| compound | case | functional | remark | result |
|---|---|---|---|---|
| hydroxylated monoclinic HfO2 (-111) facet with 2.3 terminal OH and 2.3 μ-OH groups per nm² | surface Hf atom (bonded to 6 O, and to O of the adsorbate; 2.0 Å below the adsorbate-free surface's top heavy atom) beside intact adsorbed acetone, θ = 0.76 nm⁻² | r²SCAN ΔSCF on r²SCAN+rVV10 geometries | its lab check passed, but had no case like this; a bond of the surface opens; less sure for a transition metal in a compound | Hf 4f7/2 CLS relative to the substrate component -0.02 eV; Hf 4f7/2 BE shift from the substrate line (initial-state part only) -0.11 eV; final-state (screening) contribution to the Hf 4f7/2 binding energy shift from the substrate line 0.09 eV |
| amorphous SiO2 surface with Si-CH3 species at an areal density of 4.1 nm⁻² | Hf atom (bonded to 4 Cl, and to 2 O of the surface) of intact adsorbed HfCl4, θ = 0.69 nm⁻² | HSE06 ΔSCF on r²SCAN+rVV10 geometries | not checked against measurements; one small patch, and a learned potential made the glass; at best metastable, as a reacted form is lower; less sure for a transition metal in a compound | Hf 4f7/2 CLS relative to Hf coordinated to 4 Cl in an isolated HfCl4 molecule -2.05 eV |
| bare monoclinic-phase ZrO2 (-111) substrate | Hf atom (in C9H24HfN3; bonded to 3 N, and to 3 O of the surface) of the adsorbed product of the step Hf(NEtMe)4 → Hf(NEtMe)3* + NEtMe*, θ = 0.75 nm⁻² | HSE06 ΔSCF on r²SCAN+rVV10 geometries | not checked against measurements; the product may have lower forms; less sure for a transition metal in a compound | Hf 4f7/2 core-level shift (CLS) referenced to Hf coordinated by 4 N in the free Hf(NEtMe)4 molecule 1.04 eV |
| clean Ru(0001) surface | Hf atom (bonded to 10 C and 2 Cl, and to Ru of the surface) of intact adsorbed HfCp2Cl2, θ = 0.99 nm⁻² | PBEsol ΔSCF on r²SCAN+rVV10 geometries | not checked against measurements; at best metastable, as a reacted form is lower; less sure for a transition metal in a compound | core-level Hf 4f7/2 binding-energy shift (relative to Hf bonded to 2 Cl and 10 C in gaseous HfCp2Cl2, after adding the adsorbate-free surface's work function) -0.79 eV |
| gaseous dichlorobis(cyclopentadienyl)hafnium (HfCp2Cl2) | Hf atom (bonded to 2 Cl and 10 C), free molecule | PBEsol ΔSCF on r²SCAN+rVV10 geometries | its lab check passed, but lacked some of these elements; less sure for a transition metal in a compound | Hf 4f7/2 CLS relative to Hf coordinated to 4 Cl in an isolated HfCl4 molecule -1.94 eV |
| Si(110) surface with each outermost Si atom capped by one H atom | Hf atom (in Cl3Hf; bonded to 3 Cl, and to Si of the surface) of the adsorbed product of the step Si-H* + HfCl4 → Si-HfCl3* + HCl, θ = 0.80 nm⁻² | PBEsol ΔSCF on r²SCAN+rVV10 geometries | not checked against measurements; the product may have lower forms; less sure, as electrons probably drifted into a level that the hole pulls down; less sure for a transition metal in a compound | Hf 4f7/2 CLS relative to Hf coordinated to 4 Cl in an isolated HfCl4 molecule -2.51 eV |
| bare GaAs(110) | Hf atom (in C6H18HfN3; bonded to 3 N, and to 2 As of the surface) of the adsorbed product of the step Hf(NMe2)4 → Hf(NMe2)3* + NMe2*, coverage 0.74 per nm² | PBEsol ΔSCF on r²SCAN+rVV10 geometries | not checked against measurements; the product may have lower forms; less sure, as electrons probably drifted into a level that the hole pulls down; less sure for a transition metal in a compound | Hf 4f7/2 CLS (reference: Hf bonded to 4 N in gas-phase TDMAHf) 0.59 eV |